Computed values

Ti₂CoGa₃ [P4/mmm, #123] by SOGGA => density of states N(E) averaged over approximately E_F ± 0.4 eV 0.726 states/eV per atom, spin polarisation near the Fermi level -4.60 %, maximum spin magnetic moment on a single atom 0.372 μ_B
Sc₆Se₃TeO₂ [C2/m, #12] by r²SCAN+D3(BJ) => density of states N(E) averaged over approximately E_F ± 0.4 eV 0.524 states/eV per atom, formation energy referenced to the R3̄m phases of Sc₂SeTe and Sc₂SeO 179.5 meV/atom